Simulation summary

[DD-PBE0 on HSE06 geometries] AlN, Sc_Al–Si_Al pair, charge 0, spin 1/2, about C1 symmetry, nucleus: Al with 4 N at 1.87 to 1.94 Å, 2.97 Å from the atom with the most spin (remark: the isotropic part lacks core polarization): ²⁷Al isotropic hyperfine coupling constant = 0.76 MHz, ²⁷Al anisotropic hyperfine constant b (A∥ = a + 2b) = 6.56 MHz
[r2SCAN on HSE06 geometries] α-Al2O3 (R-3c), La_Al–O_i pair, charge -1, spin 1/2, about C1 symmetry, nucleus: Al with 7 O at 1.84 to 2.12 Å, 1.85 Å from the atom with the most spin (remark: this charge is never the stable one; the isotropic part lacks core polarization): ²⁷Al isotropic hyperfine coupling constant = -24.5 MHz, ²⁷Al anisotropic hyperfine constant b (A∥ = a + 2b) = 1.21 MHz